Relaxed structures from a DFT study of the aqueous cleavage of the Zr-O bond of Zr(OH)3-OZr(OH)3 (a cluster model of ZrO2) by F⁻; 6 further explicit waters

They can include metastable forms and fragments. Learned potentials proposed many of the starting structures.

The reactants' complex (1 F, 18 H, 13 O and 2 Zr atoms, charge -1, singlet), relaxed in B3LYP-D4 in a continuum of water:
34
pbc="F F F"
O 1.119 2.27 -2.29
Zr 0.201 0.61 -1.685
O 1.564 -0.823 -2.225
O -1.121 0.431 -3.189
O -0.895 -0.835 -0.474
Zr -1.351 -1.108 1.643
O -1.685 -1.192 3.581
O -2.169 -2.891 1.129
O 0.708 -1.1 1.851
F 0.705 3.136 1.064
O 1.776 4.561 -0.802
O -1.086 2.02 -0.411
O 1.526 0.838 0.208
O -0.601 -3.684 -1.024
O 1.875 -2.648 -0.172
O -2.458 0.594 1.339
H 1.394 3.11 -1.864
H 1.433 -1.341 -3.032
H -1.213 1.015 -3.954
H -1.775 -1.137 4.538
H -2.491 -3.509 1.802
H 1.092 -1.15 2.739
H 1.406 4.063 -0.018
H 2.728 4.629 -0.635
H 1.304 0.142 0.886
H -1.68 1.536 0.235
H -0.817 -1.712 -0.904
H 1.325 1.72 0.635
H -1.178 -3.59 -0.232
H 0.301 -3.464 -0.698
H 1.834 -1.995 -0.914
H 1.515 -2.147 0.596
H -0.481 2.57 0.171
H -2.805 1.079 2.102

The products' complex (1 F, 18 H, 13 O and 2 Zr atoms, charge -1, singlet), relaxed in B3LYP-D4 in a continuum of water:
34
pbc="F F F"
O -2.374 -2.465 2.416
Zr -1.718 -1.772 0.631
O -1.009 -0.849 -1.349
O -0.131 -2.982 0.329
O -0.16 -0.485 1.695
Zr 2.834 -0.38 -0.63
O 4.78 -0.447 -1.038
O 1.461 -0.384 -2.159
O 2.547 1.678 -0.597
F 2.423 -2.39 -0.591
O 0.137 2.823 -0.527
O -2.739 0.111 0.702
O -3.155 -2.763 -0.393
O -1.178 2.027 1.807
O -2.196 1.594 -1.495
O 2.472 -0.489 1.396
H -1.977 -2.35 3.289
H -1.429 0.019 -1.571
H 0.772 -2.806 0.003
H 5.198 -0.286 -1.897
H 1.334 0.45 -2.638
H -0.051 -0.752 -1.629
H 1.044 2.397 -0.571
H 0.278 3.763 -0.709
H -3.259 -2.855 -1.349
H -3.664 0.047 0.981
H 0.834 -0.543 1.592
H 3.128 2.215 -0.037
H -0.722 2.403 1.021
H -0.383 0.469 1.839
H -2.535 1.182 -0.658
H -1.393 2.086 -1.214
H -1.894 1.455 1.425
H 2.727 0.281 1.926

An intermediate (1 F, 18 H, 13 O and 2 Zr atoms, charge -1, singlet), relaxed in B3LYP-D4 in a continuum of water:
34
pbc="F F F"
O 0.954 3.481 -1.019
Zr 0.769 1.588 -0.348
O 2.754 1.138 -0.167
O 0.545 0.726 -2.261
O 0.169 -0.382 0.359
Zr -1.354 -1.289 1.58
O -2.042 -2.422 0.035
O -2.617 0.323 1.116
O -0.601 0.3 3.121
F -2.618 -1.924 3.025
O 1.722 -1.61 -2.856
O -1.516 1.938 -0.523
O 0.42 2.149 1.647
O 2.63 -1.642 -0.225
O -1.722 -0.953 -2.373
O 0.096 -2.509 2.333
H 0.323 4.185 -1.215
H 3.306 1.48 0.552
H 0.52 1.306 -3.036
H -1.699 -3.302 -0.175
H -3.024 0.856 1.814
H -0.188 1.079 2.603
H 0.997 -2.235 -3.004
H 1.27 -0.738 -2.674
H 0.212 3.06 1.894
H -1.864 1.744 -1.407
H 0.927 -0.991 0.21
H 0.088 -0.02 3.724
H 2.859 -0.684 -0.178
H 2.377 -1.766 -1.168
H -1.797 -1.431 -1.517
H -0.936 -0.369 -2.282
H -2.014 1.311 0.117
H 1.055 -2.397 2.297

An intermediate (1 F, 18 H, 13 O and 2 Zr atoms, charge -1, singlet), relaxed in B3LYP-D4 in a continuum of water:
34
pbc="F F F"
O 0.686 3.637 -1.135
Zr 0.547 1.626 -0.743
O 2.571 1.265 -0.812
O 0.04 0.865 -2.577
O 0.031 -0.041 0.198
Zr -1.109 -0.832 1.623
O -2.242 -1.892 -0.15
O 0.106 -2.536 1.655
O -0.2 0.372 3.039
F -2.409 -1.876 2.844
O 1.254 -2.955 -0.793
O -1.657 2.205 -0.364
O 0.793 2.32 1.502
O 3.462 -1.255 -0.805
O -0.713 -1.785 -2.338
O -2.668 0.588 1.333
H 0.249 4.429 -0.798
H 3.237 1.952 -0.95
H 0.027 1.356 -3.41
H -2.446 -2.831 -0.02
H -0.181 -3.354 2.085
H 0.416 1.665 2.163
H 0.053 -2.196 -1.863
H 0.852 -2.832 0.107
H 0.478 3.198 1.762
H -1.859 3.124 -0.135
H 2.039 -2.359 -0.802
H -0.623 0.595 3.88
H 3.162 -0.303 -0.828
H 3.98 -1.376 -1.614
H -1.721 -1.843 -1.008
H -0.453 -0.84 -2.475
H -2.136 1.603 0.317
H -3.566 0.307 1.11

An intermediate (1 F, 18 H, 13 O and 2 Zr atoms, charge -1, singlet), relaxed in B3LYP-D4 in a continuum of water:
34
pbc="F F F"
O -2.472 -1.572 1.435
Zr -1.857 -1.041 -0.466
O -0.802 0.011 -2.146
O -0.502 -2.522 -0.627
O 0.116 -0.085 0.709
Zr 2.384 0 -0.102
O 4.345 -0.016 -0.58
O 1.84 1.956 -0.566
O 1.722 -0.44 -2.067
F 2.099 -2.02 0.222
O -0.349 2.654 -1.914
O -2.674 0.87 -0.148
O -3.327 -1.795 -1.602
O -1.031 2.203 1.433
O -0.24 -1.568 2.897
O 2.749 0.329 1.882
H -3.184 -1.081 1.868
H -0.795 1.005 -2.121
H 0.441 -2.472 -0.379
H 5.068 0.028 0.061
H 1.922 2.612 0.141
H 1.878 -1.333 -2.408
H -0.069 3.062 -2.746
H 0.501 2.439 -1.426
H -3.301 -2.643 -2.066
H -2.766 1.47 -0.902
H 0.131 -0.63 1.548
H 0.194 -0.221 -2.173
H -1.32 2.15 2.356
H -0.174 0.823 1.016
H -1.135 -1.694 2.473
H 0.193 -2.434 2.851
H -1.771 1.788 0.897
H 2.186 0.166 2.65

The products' complex (1 F, 18 H, 13 O and 2 Zr atoms, charge -1, singlet), relaxed in B3LYP-D4 in a continuum of water:
34
pbc="F F F"
O -2.682 -1.415 2.17
Zr -2.147 -0.884 0.271
O -0.991 -0.39 -1.412
O -0.477 -2.403 0.577
O -0.646 0.494 1.304
Zr 3.005 -0.364 -0.137
O 4.571 -1.23 0.822
O 1.304 0.777 -1.202
O 1.793 -2.055 -0.503
F 3.614 1.558 0.175
O -2.486 2.84 -1.315
O -3.395 0.73 0.064
O -3.279 -2.252 -0.682
O -0.118 2.843 -0.028
O 3.886 -0.523 -1.972
O 1.803 -0.244 1.617
H -2.211 -1.253 2.998
H -1.131 -0.889 -2.229
H -0.332 -2.751 1.469
H 4.64 -1.405 1.77
H 0.432 0.27 -1.33
H 1.013 1.628 -0.807
H -3.082 3.588 -1.16
H -2.884 2.075 -0.811
H -3.091 -3.17 -0.92
H -3.997 1.005 0.77
H 0.307 0.159 1.452
H 1.793 -2.439 -1.391
H 0.066 3.67 0.441
H -0.524 1.384 0.894
H 3.607 -0.33 -2.876
H 0.451 -2.273 0.141
H -0.973 2.978 -0.518
H 2.158 0.272 2.355

The reactants' complex (1 F, 18 H, 13 O and 2 Zr atoms, charge -1, singlet), relaxed in B3LYP-D4 in a continuum of water:
34
pbc="F F F"
O 1.466 2.053 -3.076
Zr 0.677 0.399 -2.174
O 1.805 -0.943 -3.194
O -1.083 0.322 -3.236
O -0.023 -0.856 -0.738
Zr -0.813 -1.022 1.028
O -1.707 -0.999 3.276
O -2.27 -2.406 0.703
O 0.574 -2.323 1.854
F 1.52 2.5 0.934
O 0.531 0.52 2.158
O -0.328 2.046 -0.826
O 2.446 0.695 -0.681
O 2.954 -1.488 0.865
O -3.337 0.269 -1.633
O -1.999 0.69 0.779
H 1.585 2.976 -2.822
H 1.798 -1.897 -3.036
H -1.23 0.91 -3.99
H -1.489 -0.218 3.81
H -2.969 -2.239 0.054
H 0.666 -2.497 2.801
H 0.907 1.339 1.695
H 1.284 0.096 2.596
H 2.629 -0.109 -0.127
H -1.024 1.629 -0.246
H -2.67 -1.098 3.343
H 2.226 1.422 -0.033
H 3.327 -2.212 0.34
H 2.098 -1.846 1.232
H -2.949 0.434 -0.744
H -2.552 0.279 -2.233
H 0.351 2.375 -0.174
H -2.399 1.198 1.498
